Crystal	Symmetry	Case	Method	Result
rock-salt HfC	Fm-3m	-1% biaxial strain in the (001) plane	r2SCAN	D(E) averaged from about 0.2 eV below to about 0.2 eV above EF 0.130 states/eV per atom
PtOS	P3m1	-	rev-vdW-DF2	calculated direct band gap 1.187 eV
NaAlSi	P4/nmm, tetragonal	-	rev-vdW-DF2	D(E) averaged from about 0.2 eV below to about 0.2 eV above EF 0.152 states/eV per atom
Mg₂Sm₆Fe₃Al	P6₃cm, hexagonal	-	PBE	volume per atom 23.6 A^3/atom